Simulation summary

Ge2HfN8Si3 [#8]; PET-MAD-S 1.6 (machine-learned potential) (remark: doubtful: the cell and its end members may not have kept one structure); alloy formation enthalpy from the Imm2 parent compounds Ge3Si3N8 and Hf3Si3N8 72.23 meV per atom